Computed values

Crystal & Symmetry & Method & Calculated lowest direct bandgap [eV] \\
\hline
SnKAs & P6$_3$mc & GW (G0W0 from PBE) & 0.811 \\